First-principles data

formula  system  method  remark  VBM depth below vacuum [eV]
Bi3SbTe6  sheet, uniaxially strained by +0.5% along a shortest lattice vector  r2SCAN  doubtful  5.5
CdTeMoO6  sheet, +1.5% uniaxial strain in its plane, at right angles to a shortest lattice vector  r2SCAN  -  8.3
AgBP2S6  sheet, biaxial strain ε∥ = +0.75%  PBEsol+D3  doubtful: it relaxed to a cell whose proportions differ from the given one's by over 8%  5.5
Pb2SSe  sheet  r2SCAN  doubtful  4.6
Sb2S3  sheet, -2% uniaxial strain in its plane, at right angles to a shortest lattice vector  PBEsol  -  5.4
AsSbS3  sheet  HSE03  doubtful  5.9
GeSn3O4  sheet  r2SCAN  -  5.7
bismuth (Bi)  sheet  rev-vdW-DF2  -  4.3
BiInSb2Te6  sheet  PBE+D3  doubtful  4.9
B2PN  sheet, uniaxially strained by -0.8% along a shortest lattice vector  HSE06  -  5.4
HfSnS4  sheet  PBE  -  6.6
CdNi2Cl6  sheet  HSE06  -  8.2
BiSbSe3  sheet  PBEsol  -  5.6
PbSb2Se2Te2  sheet  HSE06  doubtful: the step to a band edge, which was taken from another method's bands, may not hold here  5.6
HfSn2Se6  sheet, biaxial strain ε∥ = +1.5%  PW91  -  6.0
bismuth sulfobromide (BiSBr)  sheet, biaxial strain ε∥ = +1.5%  r2SCAN  -  7.1
RuNiF6  sheet  PBEsol  not the ground state  6.9
CuTe2I  sheet  LAK  -  5.2
Sb2Se2Te  sheet, biaxial strain ε∥ = -1.5%  HSE06@PBE  -  5.6
GeBi2Se2Te2  sheet  rVV10  doubtful  6.0
SnGeTe2  sheet  PBEsol  doubtful  4.0
MoSSe  sheet, biaxial strain ε∥ = -1.5%  PBEsol  -  5.5
SnBi2Te4  sheet  HSE06@PBE  -  5.0
SnCdSe2  sheet, lattice fixed to that of SnGeSe2  PBE  -  4.2